First-principles data

We ran r2SCAN on a dilute O solute in Ta2GaN (space group P63/mmc) and found that its ΔH_sol(O on N site) is -2.80 eV, its heat of solution of oxygen on the nitrogen sublattice at the solubility limit is 1.31 eV and its relaxation volume of O on the N site is 0.2 Å³.

When O as a dilute alloying solute in Ti₂PtN (space group No. 63) is calculated with r2SCAN, the ΔH_sol(O on N site) is -4.43 eV, the heat of solution of oxygen on the nitrogen sublattice at the solubility limit is 0.23 eV and the relaxation volume of O on the N site is 0.0 Å³.

We ran r2SCAN on O as a dilute alloying solute in InHf₃N₂ (space group No. 194) and found that its ΔH_sol(O on N site) is -4.61 eV, its heat of solution of oxygen on the nitrogen sublattice at the solubility limit is 0.90 eV and its relaxation volume of O on the N site is 0.5 Å³.

When a dilute O solute in Ti2SiN (space group P63/mmc) is calculated with r2SCAN, the ΔH_sol(O on N site) is -3.77 eV, the heat of solution of oxygen on the nitrogen sublattice at the solubility limit is 0.74 eV and the relaxation volume of O on the N site is -0.3 Å³.

We ran r2SCAN on O as a dilute alloying solute in Hf₁₁N₁₂ (space group No. 2) and found that its ΔH_sol(O on N site) is -3.42 eV, its heat of solution of oxygen on the nitrogen sublattice at the solubility limit is 1.30 eV and its relaxation volume of O on the N site is 0.0 Å³.

We ran r2SCAN on O as a dilute alloying solute in HfTaN₂ (space group No. 57) and found that its ΔH_sol(O on N site) is -3.57 eV, its heat of solution of oxygen on the nitrogen sublattice at the solubility limit is 1.38 eV and its relaxation volume of O on the N site is 0.4 Å³.